r2SCAN on r2SCAN+rVV10 geometries gives a free-standing (101) film of 6 cation layers cut from anatase (I41/amd) TiO2 (2×1 cell, bare, doped with 2 Gd for Ti and 1 O vacancy per 39 Å² cell, dopants in the second cation layer) (remark: the same calculation in r2SCAN+rVV10 missed its lab check) a dopant segregation energy ΔE_seg from the slab centre (negative when favoured) of -0.207 eV per Gd. PBEsol on r2SCAN+rVV10 geometries gives a substrate-free cubic CeO2 film (Fm-3m fluorite phase, (111) orientation, 6 cation layers) (1 × 2 lateral supercell, no passivation, Gd_Ce ×2 and V_O ×1 per 102 Å² cell, dopants in the outermost cation plane) (remark: the same calculation in r2SCAN+rVV10 missed its lab check) a dopant segregation energy ΔE_seg from the slab centre (negative when favoured) of -0.100 eV per Gd.